Q: What does DFT (PBEsol) give for randomly placed Ti atoms on Ta sites in TaC (Fm-3m) (2.9 per 100 lattice sites, or 6% of the Ta sites)?
A: The typical distance from Ti to the nearest Ti is 4.71 Å, the typical distance from Ti to the nearest Ta is 3.11 Å, the typical distance from Ti to the nearest C is 2.19 Å, the typical distance from Ta to the nearest Ta is 3.12 Å, the typical distance from Ta to the nearest C is 2.21 Å and the typical distance from C to the nearest C is 3.13 Å.

Task: estimate the DFT (PBEsol) result for randomly located silicon vacancy defects (V_Si) in titanium disilicide (Cmcm) (defect-to-lattice-site ratio 12.1:100, corresponding to 18% of the silicon positions).
Answer: typical distance from Ti to the nearest Ti 3.14 Å, typical distance from Ti to the nearest Si 2.51 Å and typical distance from Si to the nearest Si 2.44 Å